formula & space group & method & magnetization M [μB per atom] \\
\hline
Ca3MgTe4 & I4/mmm, No. 139 & r2SCAN meta-GGA & 0.00 \\